When the gas-phase reaction Li(guan) → Li + guan (guan: N,N'-diisopropyl-2-dimethylamidoguanidinato) is calculated with PBE0-D3(BJ), the smallest Li-N interatomic distance to the leaving ligand in the reactant is 1.874 Å, the r_max(Li–N), leaving ligand, reactant is 1.878 Å, the sum of Wiberg-Mayer bond orders to the leaving ligand is 0.32, the Bader charge of the leaving ligand in the reactant is -0.90 e and the non-ZPE-corrected dissociation energy to fragments in their unrelaxed geometries is 410 kJ mol⁻¹.